Simulation summary

At the BEEF-vdW level, the Sn(In) defect (next to 2 P and 2 Sb) in In2Ga8P5Sb5 (Cm, No. 8) (substituted fraction x = 1/4) shows a calculated gap between filled and empty levels of 0.000 eV.
According to HSE, the Bi(S) defect (site 2 of 2) in Cd2SSe (Pmm2, No. 25) (substituted fraction x = 1/6) has a calculated gap between filled and empty levels of 0.000 eV, a net spin moment of the cell of 1 μB and a largest spin moment on one atom of 0.308 μB.
According to r²SCAN, the neutral Sn(i) defect in Sn2Pt2S3Se5 (P3m1, No. 156) (48-atom simulation cell) has a calculated gap between filled and empty levels of 0.000 eV.
According to DFT-LDA, a neutral Al vacancy (next to 4 P) in In5Al2N2P5 (Imm2) (28-atom cell) has a calculated gap between filled and empty levels of 0.000 eV.
At the HSE level, the neutral V(Bi) defect in RbInBiH (R3m, No. 160) (32-atom simulation cell) shows a calculated gap between filled and empty levels of 0.000 eV.
At the r²SCAN+D4 level, the neutral As(In) defect (site 4 of 5) in In5AlAs6 (C2, No. 5) (36-atom simulation cell) shows a calculated gap between filled and empty levels of 0.000 eV.
At the DD-PBE0 level, the Sb(Mo) defect (site 1 of 3) in WMo3SSe7 (Pm, No. 6) (substituted fraction x = 1/12) (remark: doubtful: the run may have ended in a false, metastable or unconverged electronic or spin state) shows a calculated gap between filled and empty levels of 0.000 eV, a net spin moment of the cell of 0.500 μB and a largest spin moment on one atom of 0.140 μB.
According to HSE06+D3(BJ), the Rh(Bi) defect (6-fold site) in laitakarite (Bi4Se3) (substituted fraction x = 1/16) has a calculated gap between filled and empty levels of 0.065 eV.
According to GGA-PBEsol, a neutral Si vacancy (site 2 of 5) in Ge5Si7 (P2) (48-atom cell) has a calculated gap between filled and empty levels of 0.000 eV.
At the DFT-LDA level, Ag substituting for Cd (site 3 of 3) in CdHgSeTe (Cm) (11.1% Ag) shows a calculated gap between filled and empty levels of 0.000 eV.
At the r²SCAN+rVV10 level, the neutral La(Zr) defect in La2ZrTiO7 (Imma, No. 74) (44-atom simulation cell) (remark: doubtful: the k-points may have missed a band edge, or a crossing of bands) shows a calculated gap between filled and empty levels of 0.080 eV.
At the r²SCAN level, the Hf(Cd) defect in CdSe (Fm-3m, No. 225) (6.25% Hf doping) shows a calculated gap between filled and empty levels of 0.000 eV.
At the mBJ level, a neutral Ni interstitial in HfNiGe (F-43m) (24-atom cell) shows a calculated gap between filled and empty levels of 0.000 eV.
According to r²SCAN, In4As3Sb (P1) has a calculated gap between filled and empty levels of 0.000 eV.
At the evGW0@r²SCAN level, the Ag(Cd) defect in γ-H2CdO2 (substituted fraction x = 1/6) shows a calculated gap between filled and empty levels of 2.894 eV.
According to r²SCAN+rVV10, the Hf(V) defect in ZrVO4F (C2/m, No. 12) (substituted fraction x = 1/4) has a calculated gap between filled and empty levels of 1.071 eV.
At the DFT-LDA level, N substituting for O in K2RuO2F4 (C2/m) (1 in 8) shows a calculated gap between filled and empty levels of 0.260 eV.
According to HSE, In6NP4As (P3m1, No. 156) has a calculated gap between filled and empty levels of 0.142 eV.
According to GGA-PBEsol, the Sn(Hf) defect (12-fold site) in a sheet of HfSTe (substituted fraction x = 1/12) has a calculated gap between filled and empty levels of 0.000 eV.
At the DFT-LDA level, a neutral Hg vacancy (next to 4 Te) in Cd2Hg2STe3 (Pmm2) (32-atom cell) shows a calculated gap between filled and empty levels of 0.000 eV.
At the r²SCAN+D3(BJ) level, the neutral Sb(In) defect (site 3 of 5) in In5GaP4Sb2 (P3m1, No. 156) (36-atom simulation cell) shows a calculated gap between filled and empty levels of 0.000 eV.
According to PBEsol+D3(BJ), BaCu4Se3 (Cmcm, No. 63) has a calculated gap between filled and empty levels of 0.000 eV.
At the B3PW91 level, Nb substituting for W in HfWO5 (Cc) (1 in 4) shows a calculated gap between filled and empty levels of 2.055 eV, a net spin moment of the cell of 1 μB and a largest spin moment on one atom of 0.656 μB.
At the HSE level, the Cu(Pd) defect in Zr2Pd2InSb (I-42d, No. 122) (substituted fraction x = 1/8) shows a calculated gap between filled and empty levels of 0.000 eV.
At the DFT-LDA level, Pb2SeTe (Imma, No. 74) shows a calculated gap between filled and empty levels of 0.110 eV.
At the revTPSS level, the Rh(Cu) defect in stannite Cu2ZnGeS4 (I-42m, No. 121) (substituted fraction x = 1/8) shows a calculated gap between filled and empty levels of 0.043 eV.
According to GGA-PBEsol, the Ga(Zn) defect (next to 4 Se) in HgZnSeTe (P-4m2, No. 115) (substituted fraction x = 1/8) has a calculated gap between filled and empty levels of 0.000 eV.
According to TPSSh, the Si(P) defect (site 5 of 5) in In4Al2P5Sb (P1, No. 1) (substituted fraction x = 1/10) has a calculated gap between filled and empty levels of 0.000 eV.
At the HSE level, a neutral O vacancy (site 4 of 4) in Mn2CuAs2O8 (P-1) (26-atom cell) shows a calculated gap between filled and empty levels of 2.468 eV, a net spin moment of the cell of 22 μB and a largest spin moment on one atom of 4.603 μB.
At the HSE level, a vanadium-on-Ni substitution in BaNiO3 (P63mc, No. 186) (substituted fraction x = 1/6) shows a calculated gap between filled and empty levels of 1.533 eV, a net spin moment of the cell of 1 μB and a largest spin moment on one atom of 0.846 μB.
At the HSE level, the neutral V(O) defect (site 4 of 4) in NaNpCO5 (Pmn21, No. 31) (32-atom simulation cell) shows a calculated gap between filled and empty levels of 3.680 eV, a net spin moment of the cell of 8 μB and a largest spin moment on one atom of 2.143 μB.
According to r²SCAN+D3(BJ), P substituting for Te in Ag2HgGeS3Te (Cm) (1 in 4) (remark: doubtful: the moment doesn't fit the electron count, so bands are partly filled on this k-mesh) has a calculated gap between filled and empty levels of 0.000 eV.